Simulation summary

r2SCAN run on cubic AlCr6P (Pm-3, cubic) finished: average volume per atom = 11.3 Å³/atom
HSE12s run on trigonal Pu2O2S (P-3m1, trigonal) finished: largest single-site spin moment (m_max) = 4.425 μB
PBEsol run on La2Rh4Si4ON (P4/mmm) finished: average DOS within approximately ±0.4 eV of the Fermi level = 0.393 states/eV per atom
PBEsol run on tetragonal Zn2BeMnS4 (I-42m, tetragonal) finished: average volume per atom = 18.2 Å³/atom